Calculated properties

trigonal Pb$_6$STe$_5$ (P$\bar{3}$m1, trigonal), substitutional Bi on the Pb site ($\mathrm{Bi_{Pb}}$) (site 2 of 3), 1 in 24 | HSE (remark: doubtful: it includes the strain energy of another functional's geometry) | substitution energy: 1.2 eV
tetragonal Ti$_2$AgAuZn$_4$ (P4/mmm, tetragonal) | GGA-PBEsol (remark: doubtful: the cell and its end members may not have kept one structure) | energy of mixing from TiAuZn2 and TiAgZn2 in the P4/mmm structure: 4.639 meV/atom
orthorhombic InAl$_2$NP$_2$ (Imm2, orthorhombic), neutral Al vacancy ($\mathrm{V_{Al}}$), 30-atom cell | r²SCAN+D3(BJ) | net spin moment of the cell: 1 μB | largest spin moment on one atom: 0.348 μB
tetragonal CoNi$_4$Cu (P4/mmm, tetragonal) | GGA-PBEsol | elastic constant C13: 179.1 GPa | elastic constant C33: 300.3 GPa | elastic constant C44: 141.2 GPa | largest spin moment on one atom: 1.719 μB | Poisson's ratio (Hill average): 0.302 | longitudinal speed of sound in a polycrystal: 6.142 km/s
monoclinic Y$_2$ScAlO$_6$ (C2/m, monoclinic), substitutional P on the O site ($\mathrm{P_{O}}$) (3-fold site), 1 in 36 | GW (G₀W₀@r²SCAN) | theoretical widest gap near the Fermi level: 2.799 eV | theoretical gap between filled and empty levels: 2.184 eV
phi-AgIn$_2$ (I4/mcm, tetragonal), substitutional Ru on the In site ($\mathrm{Ru_{In}}$), 1 in 16 | r²SCAN+rVV10 | density of states within about 0.4 eV of the Fermi level: 0.410 states/eV per atom
monoclinic scandium(III) oxide, substitutional Sn on the Sc site ($\mathrm{Sn_{Sc}}$) (site 3 of 3), 1 in 12 | GGA-PBEsol | substitution energy: 6.7 eV
orthorhombic ordered Hf$_{0.25}$Zr$_{0.75}$Bi (Pmmn, orthorhombic), substitutional Na on the Hf site ($\mathrm{Na_{Hf}}$), 1 in 4 | r²SCAN (remark: doubtful: it includes the strain energy of another functional's geometry) | substitution energy: 0.6 eV
rhombohedral MoNiAl$_{10}$ (R$\bar{3}$, rhombohedral) | PBEsol+DMFT | largest lasting moment of a d shell in the paramagnet: 0.146 μB | largest instantaneous moment of a d shell: 1.738 μB
Sc5CuZn4 (P4/mmm), neutral Cu-on-Sc antisite (site 3 of 3), 40-atom cell | r²SCAN | mean outward shift of the defect site's first shell of neighbours: -0.105 Å | largest shift of a host atom: 0.314 Å
tetragonal germanium monophosphide | HSE | density of states within about 0.4 eV of the Fermi level: 0.215 states/eV per atom
trigonal NaLiZnTe$_2$ (P3m1, trigonal) | DFT-LDA | mean electron mass: 0.10 electron masses
monoclinic La$_4$Sb$_3$O$_4$ (C2, monoclinic), neutral La vacancy ($\mathrm{V_{La}}$) (site 2 of 3), 33-atom cell | BLYP | density of states within about 0.4 eV of the Fermi level: 0.288 states/eV per atom
monoclinic Cd$_5$HgS$_6$ (P2, monoclinic), substitutional Bi on the S site ($\mathrm{Bi_{S}}$) (next to 4 Cd), 1 in 12 | GGA-PBEsol | substitution energy: 2.8 eV
monoclinic Zr$_3$FeCu(100) slab (C2/m, monoclinic), 7.8 Å film | HSE (remark: doubtful: it includes the strain energy of another functional's geometry) | surface energy: 1.8 J/m²
tetragonal V$_2$CoPd(110) slab (P4/mmm, tetragonal), 5.5 Å film | WC | work function: 4.2 eV
Sr$_4$In$_2$Ga, slab cut parallel to the (10$\bar{1}$1) plane, about 14 Å thick (on the ordered crystal's own axes) | r²SCAN | work function: 2.8 eV
LaPdGeN (P4/nmm), (100) surface, 7.9 Å film | r²SCAN | mean distance to the nearest neighbour: 2.169 Å | distance between the film's outermost nuclei: 6.458 Å | shortest distance between two atoms: 1.894 Å
monoclinic Mg$_3$SSe$_2$(010) slab (Cc, monoclinic), 6.2 Å film | DFT-LDA | ionization potential: 6.1 eV
rhombohedral Ti$_3$MoC$_3$N(11$\bar{2}$0) slab (R3m, rhombohedral), 7.6 Å film | GGA-PBEsol | density of states within about 0.2 eV of the Fermi level: 0.418 states/eV per atom
monoclinic Au$_2$Ag$_2$Ga (C2/c, monoclinic) | WC | density of states within about 0.4 eV of the Fermi level: 0.297 states/eV per atom
trigonal ordered Cs$_{0.5}$K$_{0.5}$CdSb(11$\bar{2}$0) slab (P$\bar{3}$m1, trigonal), 4.8 Å film | TASK | electron affinity: 0.8 eV
trigonal Cs$_2$SrMnBr$_6$ (P$\bar{3}$m1, trigonal) | r²SCAN+rVV10 | largest spin moment on one atom: 4.619 μB
tetragonal W$_2$Ir$_3$Zn (P4/mmm, tetragonal) | HSE (remark: doubtful) | density of states within about 0.4 eV of the Fermi level: 0.332 states/eV per atom